Calculated properties

TaN (tantalum nitride) (space group I4$_{1}$md), (110)-oriented surface, 17.4 Å thick film by r2SCAN+SOC (remark: doubtful: it includes the strain energy of another functional's geometry) => surface energy γ 3.2 J/m2
SnS2 (space group I-42d), (110) surface, 6.1 Å film by HSE06 => theoretical E$_{g}$ 2.1 eV [measured: bulk SnS2 (P-3m1): band gap = 2.2 eV (298 K, direct)]
Al3B3N3SbP2 (space group P31m) by MACE-MPA-0 (machine-learned potential) => transverse sound velocity v$_{t}$ of the polycrystalline aggregate 3.866 km s⁻¹, Debye temperature derived from elastic moduli 548.2 K
Cs1 K1 Na2 Te2 (space group P$\bar{3}$m1) by PBEsol => K$_{0}$ 16 GPa
Ag1 Cu5 Ni1 (space group I4mm), neutral Ag-site vacancy (VAg), 35-atom supercell, elemental reference states by PET-MAD-S 1.6 (machine-learned potential) => defect formation energy 0.5 eV
Co2 Cu6 Ni1 Pt1 (space group Pm) by r2SCAN => polycrystalline Poisson's ratio ν (Hill average) 0.335, polycrystalline P-wave velocity 5.099 km s⁻¹, transverse sound velocity v$_{t}$ of the polycrystalline aggregate 2.538 km s⁻¹, Debye temperature derived from elastic moduli 373.0 K
N2 Te1 Zr2 (space group P6$_{3}$/mmc), Bi dopant on a Te site (BiTe), 1/6 substitution by HSE06 => electronic density of states near the Fermi level (within about 0.4 eV) 0.108 states/eV per atom
Ge4 La2 Mg1 Rh3 (space group P$\bar{4}$m2), K dopant on a La site (KLa), 1/8 substitution by HSE03 => electronic density of states near the Fermi level (within about 0.4 eV) 0.516 states/eV per atom
Ni5 Se2 Si1 (space group I4/mmm), 2D form, 1-layer-thick film by LDA => electronic density of states near the Fermi level (within about 0.2 eV) 0.553 states/eV per atom
tetradymite-type Bi2Te2Se (space group R-3m), Ge substituting for Te, 1 in 14 by DD-RSH-CAM+SOC => theoretical largest gap near E$_{F}$ 0.535 eV [measured: undoped Bi2Te2Se (R-3m): band gap = 0.29 eV (maximum of Bi2Te3-Bi2Se3 solid solutions, near this composition)]
B1 C3 Ga4 V8 (space group R3m) by MS-B86bl => electronic density of states near the Fermi level (within about 0.4 eV) 0.515 states/eV per atom
A15 Cr$_{3}$Ir by r2SCAN+rVV10 => electronic density of states near the Fermi level (within about 0.4 eV) 1.300 states/eV per atom
Cu2 Y3 Zn4 (space group C2/m) by PET-MAD-S 1.6 (machine-learned potential) => volume 19 A^3/atom
HPN2 (space group P212121), (100) surface, 9.3 Å film by HISS => VBM depth below vacuum 7.1 eV
ZrTe (zirconium monotelluride) (space group P$\bar{6}$m2), vanadium dopant on a Zr site, 1/18 substitution by r2SCAN => cell length a 3.807 Å, unit-cell parameter c 3.855 Å, average of the 6 shortest interatomic distances from the doping site 2.893 Å, relative variation of the volume per atom -0.266 %
As2 Cu2 La1 Sr1 (space group P$\bar{3}$m1) by HISS => electronic density of states near the Fermi level (within about 0.4 eV) 0.271 states/eV per atom
Hf1 P2 Sr1 (space group R3m), neutral Sr-site vacancy (VSr), 28 atoms/cell by PBEsol => electronic density of states near the Fermi level (within about 0.4 eV) 0.250 states/eV per atom
MoSi2-type Au$_{2}$Al(100) surface, 11.7 Å thick film by MVS => vacuum work function 4.5 eV
Bi1 La2 Sb1 Sc2(100) surface (space group I4mm), 6.8 Å thick film by r2SCAN => vacuum work function 3.2 eV
Sn2PtSe6 (space group R-3), sheet, 1 layer by rev-vdW-DF2 (remark: doubtful: two programs disagree under rev-vdW-DF2) => directionally averaged hole effective mass (harmonic mean) 0.830 m_0
Hf1 Pt1 Si1 (space group Pnma), Sc dopant on a Hf site (ScHf), 1/8 substitution by HSE06 => substitution energy -0.1 eV
Y2Co3Rh (space group R-3m) by r2SCAN (remark: not the ground state) => net magnetization 0.6 μB per atom
Cd1 S1 Se1 Zn1(110) surface (space group Pmn2$_{1}$), 14.0 Å thick film by r2SCAN => surface energy γ 0.4 J/m2
Ge4 Si1 Sn7 (space group P3m1), neutral Ge-site vacancy (VGe) (site 3 of 4), 36-atom supercell, elemental reference states by optB86b-vdW (remark: doubtful: it includes the strain energy of another functional's geometry) => defect formation energy 1.2 eV